Al3BN2P2 in P3m1
functional: HISS
remark: doubtful
theoretical electronic band gap: 0.48 eV

trigonal Cd2CaSb2 in P-3m1, P = 4 GPa
functional: vdW-DF-cx
theoretical minimum direct band gap: 0.533 eV

orthorhombic Li2KSb in Pmmn
functional: HSE06
mean atomic volume: 27.5 Å^3/atom

MgHgZnSSe2 in Cc
functional: PET-OMat-S+D3(BJ) (machine-learned potential)
arithmetic mean of the Voigt and Reuss shear moduli: 17.92 GPa
Young's modulus E in the Hill approximation: 48.52 GPa
maximum phonon frequency at Γ (simulation cell): 350.6 cm⁻¹
energy relative to the composition-weighted average of Mg2ZnSSe2 and Hg2ZnSSe2 in their Imm2 forms: 1.812 meV atom⁻¹
ν_VRH: 0.354
longitudinal wave speed cL in a polycrystal: 3.829 km s⁻¹